Computed values

PBEsol gives a neutral interstitial Kr atom in orthorhombic Y2PtPd5 (space group Pbam, No. 55) (32-atom cell) a density of electronic states g(E) within roughly 0.4 eV on either side of the Fermi level of 0.420 states/eV per atom.

r²SCAN+rVV10 predicts that a (100) slab of tetragonal BeCdSn2As4 (space group I-4, No. 82) (14.5 Å film) (remark: doubtful: it includes the strain energy of another functional's geometry) has a specific surface energy of 0.92 J m⁻².

r²SCAN gives a (001) slab of tetragonal Cu4MnTe4 (space group I-42m, No. 121) (17.7 Å film) a density of electronic states g(E) within roughly 0.2 eV on either side of the Fermi level of 0.477 states/eV per atom, a spin polarization near the Fermi level of 27.26 % and a maximum site-projected spin moment of 3.936 Bohr magnetons.

r²SCAN predicts that tetragonal Co4Ni2Zn2C (space group P4/mmm, No. 123) (remark: doubtful: it includes the strain energy of another functional's geometry) has a mixing energy relative to Ni6Zn2C and Co6Zn2C in the P4/mmm structure of 0.825 meV/atom.

HSE06 gives a Se dopant on a Te site in orthorhombic Y4As3Te (space group Pmmm, No. 47) (1 in 4) a density of electronic states g(E) within roughly 0.4 eV on either side of the Fermi level of 0.208 states/eV per atom.

r²SCAN gives a (110) slab of monoclinic Hf2Mo2C3 (space group C2/m, No. 12) (9.0 Å film) a vacuum work function of 2.91 eV.

PBEsol gives neutral interstitial H in tetragonal BaMgAsH (space group P4/nmm, No. 129) (32-atom cell) a total spin moment ms of the cell of 0.926 Bohr magnetons and a maximum site-projected spin moment of 0.167 Bohr magnetons.

HSE06+D3(BJ) gives a two-dimensional crystal of rhombohedral ScSiSe3 (space group R-3, No. 148) (1 layer) a VBM depth below vacuum of 6.78 eV.

RS-DDH predicts that a neutral missing Al atom (next to 4 As) in monoclinic Al5As3Se3 (space group Pm, No. 6) (33-atom cell) (remark: doubtful: the moment doesn't fit the electron count, so bands are partly filled on this k-mesh) has a theoretical largest eigenvalue gap in the neighborhood of the Fermi level of 1.387 eV, a theoretical electronic gap between occupied and empty levels of 0.000 eV, a total spin moment ms of the cell of 2 Bohr magnetons and a maximum site-projected spin moment of 0.269 Bohr magnetons.

r²SCAN+rVV10 predicts that B4PN3 (space group Imm2) has a theoretical density of 2.237 g/cm³, an avg. NN distance rNN of 1.504 Å, a lattice parameter a of 5.383 Å, a lattice constant b of 6.906 Å, a c of 4.642 Å and a mean interatomic distance between nitrogen and its 3 nearest neighbouring atoms of 1.484 Å.

PBEsol predicts that a (10-11) slab of rhombohedral RhPt2Al4 (space group R-3m, No. 166) (10.8 Å film) has a vacuum work function of 4.05 eV.

r²SCAN+rVV10 predicts that a neutral Te vacancy in SrAl2Te4 (space group I422) (28-atom cell, from the pure elements) (remark: doubtful: it includes the strain energy of another functional's geometry) has a defect formation energy of 2.84 eV.

SevenNet-l3i5 (machine-learned potential) predicts that W substituting for Mo in MoNi5 (space group F-43m) (1 in 4) has a substitution energy E_sub of -0.17 eV.

PBEsol predicts that trigonal WCoNi2Si5 (space group P3m1, No. 156) has a lowest zone-centre optic mode frequency (negative when imaginary) of 94.24 cm⁻¹.

PBEsol predicts that a Ge dopant on a Ga site in tetragonal Ga2Al (space group P4/mmm, No. 123) (1 in 36) has a substitution energy E_sub of 0.24 eV.

r²SCAN-L predicts that trigonal Co3Pt2NiSi3 (space group P3m1, No. 156) has a density of electronic states g(E) within roughly 0.4 eV on either side of the Fermi level of 0.666 states/eV per atom.